## monoclinic ordered PbSi₀.₅Ge₁.₅ (Cm, #8)
PET-MAD-S 1.6 (machine-learned potential) results
formation energy from the elements: 0.19 eV atom⁻¹